Calculated properties

Compound & Space group & Functional & Calculated band gap with spin-orbit coupling [eV] \\
\hline
LaCoPdSb2 & P4/nmm, no. 129 & hybrid DFT (HSE06) & 0.00 \\
NiAs-type LaI & - & hybrid DFT (HSE06) & 0.00 \\
Ac3Mn2PuN6 & C2/m & DFT (r2SCAN) & 0.00 \\
Sc3PtGe3 & C2/m, no. 12 & DFT (r2SCAN) & 0.00 \\